| compound | case | functional | remark | result |
|---|---|---|---|---|
| dissociation of adsorbed Al(CH₃)₃Cl into adsorbed Al(CH₃)₃ and Cl on Mo(111) | - | harmonic transition-state theory on optB88-vdW//rev-vdW-DF2 | the same calculation in rev-vdW-DF2 missed its lab check on barriers; no saddle, as the path falls straight to the products | log₁₀ of the forward rate constant kf (s⁻¹) at 200 °C 10.5; log₁₀ of the forward rate constant kf (s⁻¹) at 300 °C 10.8; log₁₀ of the forward rate constant kf (s⁻¹) at 400 °C 11.0; lg(k_rev/s⁻¹) at 300 °C, site-normalised, unit coverages -1.7 |
| surface reaction C₂H₅_ads → CH₃_ads + CH₂_ads over Ni(111) | - | harmonic transition-state theory on optB88-vdW//rev-vdW-DF2 | the same calculation in rev-vdW-DF2 missed its lab check on barriers | log₁₀ of the forward rate constant kf (s⁻¹) at 200 °C 3.9; log₁₀ of the forward rate constant kf (s⁻¹) at 300 °C 5.6; log₁₀ of the forward rate constant kf (s⁻¹) at 400 °C 6.8; lg(k_rev/s⁻¹) at 300 °C, site-normalised, unit coverages 5.7 |
| reaction Cu(iPr-amd)* → Cu* + iPr-amd* on Al-terminated θ-CuAl2(001) precovered with 21.9 Cu per nm² | 1.83 nm² cell, iPr-amd: N,N'-diisopropylacetamidinate | harmonic transition-state theory on rev-vdW-DF2 | this method missed its lab check on clean surfaces' barriers; the surface itself rearranges; the layer rearranges into a lower form than its reference; the saddle has no imaginary mode on a rigid slab; counts from the reactant's rearranged layer; the layer is metastable; may be too fast, as any rise to the separated fragments isn't counted | log₁₀ of the forward rate constant kf (s⁻¹) at 200 °C 10.3; log₁₀ of the forward rate constant kf (s⁻¹) at 300 °C 10.6; log₁₀ of the forward rate constant kf (s⁻¹) at 400 °C 10.9 |
| NO(a) → N(a) + O(a) dissociation step on the Ru(10-11) facet | - | harmonic transition-state theory on r²SCAN+rVV10//rev-vdW-DF2 | the same calculation in rev-vdW-DF2 missed its lab check on barriers | log₁₀ of the forward rate constant kf (s⁻¹) at 200 °C 11.2; log₁₀ of the forward rate constant kf (s⁻¹) at 300 °C 11.6; log₁₀ of the forward rate constant kf (s⁻¹) at 400 °C 11.8; lg(k_rev/s⁻¹) at 300 °C, site-normalised, unit coverages -9.5 |
| H elimination from cyclo[CH₂CHCHCHCHCH]* to give C₆H₆* and H* on the (211) facet of Ir | - | harmonic transition-state theory on rev-vdW-DF2 | this method missed its lab check on barriers | log₁₀ of the forward rate constant kf (s⁻¹) at 200 °C 8.0; log₁₀ of the forward rate constant kf (s⁻¹) at 300 °C 9.0; log₁₀ of the forward rate constant kf (s⁻¹) at 400 °C 9.8; lg(k_rev/s⁻¹) at 300 °C, site-normalised, unit coverages 3.6 |
| dissociation of adsorbed SiO into adsorbed O and Si on Al-terminated RuAl(100) | - | harmonic transition-state theory on rev-vdW-DF2 | this method missed its lab check on barriers | log₁₀ of the forward rate constant kf (s⁻¹) at 200 °C 2.7; log₁₀ of the forward rate constant kf (s⁻¹) at 300 °C 4.5; log₁₀ of the forward rate constant kf (s⁻¹) at 400 °C 5.7; lg(k_rev/s⁻¹) at 300 °C, site-normalised, unit coverages 5.2; log10 of the reactive uptake coefficient per gas-surface collision at T = 300 °C 0.0 |
| SiH₃SiH₂* → SiH₃* + SiH₂* over Ni-terminated δ-Ni₂Si (100) (b < a < c) | - | harmonic transition-state theory on rev-vdW-DF2 | this method missed its lab check on barriers; a bond is so stretched that an adsorbate may be little more than its pieces; the barrier may be too low, as DFT didn't follow the whole path | log₁₀ of the forward rate constant kf (s⁻¹) at 200 °C 9.0; log₁₀ of the forward rate constant kf (s⁻¹) at 300 °C 9.6; log₁₀ of the forward rate constant kf (s⁻¹) at 400 °C 10.0 |
| reaction Rh(chd)* → Rh* + chd* on Rh(111) | chd: 1,3-cyclohexadiene | harmonic transition-state theory on optB88-vdW//rev-vdW-DF2 | the same calculation in rev-vdW-DF2 missed its lab check on barriers; DFT didn't follow the whole path | log₁₀ of the forward rate constant kf (s⁻¹) at 200 °C 5.9; log₁₀ of the forward rate constant kf (s⁻¹) at 300 °C 7.1; log₁₀ of the forward rate constant kf (s⁻¹) at 400 °C 7.9; lg(k_rev/s⁻¹) at 300 °C, site-normalised, unit coverages 9.4 |